According to r²SCAN, SrMgPt in Pnma has a modulus of elasticity in shear of 27 GPa and an elastic modulus of 70 GPa.
According to derived from AMSET without the carriers' screening of phonons (r2SCAN's bands fitted to HSE06's, with spin-orbit coupling), and from the phonons' Boltzmann equation (r2SCAN), Sr3AsP2 in P-62m has a p-type zT_max at 600 K with κ_lat extrapolated from 300 K of 0.151.
At the r2SCAN, from the optical spectrum level, SrRhP in P213 (wavelength: 633, thickness: 10) shows a Drude plasma frequency of 2.42 eV.
At the r²SCAN level, the MgHf2N3(1 3 0) surface in Immm shows a γ_surf of 1.53 J/m^2.
According to r2SCAN, intrinsic part, bands filled at 300 K, Ta3N in P6322 (remark: two meshes differ by 17) has an unconventional spin Hall conductivity (r²SCAN, spin polarisation along the spin flow) of 19 ħ/e S/cm.
At the r²SCAN level, the Ba2PaO4(1 1 1) surface in Pbam shows a workfunction of 2.27 eV.
According to r²SCAN, the TaMn3(11-20) surface in P3m1 has a γ_surf of 2.22 J/m^2.
According to r2SCAN+U, Cu2CdO4 in I41/a has a r2SCAN+U BTE 4ph share of heat-carrying phonon scattering at room temperature of 6.0 % and a relative increase in r²SCAN+U κph at room temperature with isotope scattering switched off of 1.26 %.
According to r2SCAN+rVV10, Hf3ZrN in Cm has a width of the photon-energy range with indefinite permittivity of 0.00 eV, a chroma in the L*a*b* color space of 1, a CIELAB L* of 78, a colour coordinate a* of -1, a CIE b* of 1 and a minimum plasma frequency over polarization directions of 1.04 eV.
According to Boltzmann equation in the hybrid HSE06, Cu2MgGeTe4 in I-42m has a HSE06 coherence fraction κC/(κP + κC) at room temperature of 1.31 %, a ratio of maximum to minimum directional lattice thermal conductivity at room temperature from the Boltzmann transport equation with HSE06 of 1.22, a smallest eigenvalue of κ_lat (HSE06, phonon BTE, T = 300 K) of 4.92 W m⁻¹ K⁻¹, a mode-averaged phonon linewidth normalized by frequency at room temperature with the HSE06 hybrid functional of 1.4 % and an orientationally averaged κph at room temperature from the BTE with HSE06 force constants of 5.66 W m⁻¹ K⁻¹.
At the r²SCAN level, ZrZnAl2 in P4/mmm shows a r2SCAN λ⟨ω²⟩ with spin-orbit correction where applied of 141 meV² and a logarithmically averaged phonon energy ħω_log of 24.8 meV.
At the DD-r2SCANH with spin-orbit coupling level, K2NiF4-type Ba2SnO4 shows a lowest direct band-to-band transition energy minus band gap in DD-r2SCANH of 0.33 eV.